First-principles data

monoclinic Al2GaPSb2 (010) surface (Cm), slab thickness = 6.3 Å by PET-OMAD-S+D3(BJ) (machine-learned potential) -> surface energy per unit area 0.93 J/m²
rhombohedral Cl6RbW (11-20) surface (R-3m), slab thickness = 9.5 Å by DFT-PBEsol -> surface energy per unit area 0.04 J/m²
orthorhombic ordered AgTe0.5S0.5 (100) surface (Cmc2_1), slab thickness = 8.9 Å by hybrid DFT (HSE06) (remark: doubtful: it includes the strain energy of another functional's geometry) -> surface energy per unit area 0.22 J/m²
BaMgS2 (Pnma), (001) surface, 6.9 Å film by DFT-PBEsol -> surface energy per unit area 0.57 J/m²
tetragonal Nb5W3 (110) surface (P4/mmm), slab thickness = 9.1 Å by hybrid DFT (HSE06) (remark: doubtful: it includes the strain energy of another functional's geometry) -> surface energy per unit area 2.77 J/m²
Y3Pt (Pnma), (100) surface, 3.5 Å film by DFT (r2SCAN) -> surface energy per unit area 1.22 J/m²
trigonal In2MgRh3 (10-10) surface (P-3m1), slab thickness = 7.7 Å by MACE-MPA-0 (machine-learned potential) -> surface energy per unit area 1.63 J/m²
CoPtPdNi (I-4m2), (100) surface, 5.6 Å film by BLYP (remark: doubtful: it includes the strain energy of another functional's geometry) -> surface energy per unit area 1.23 J/m²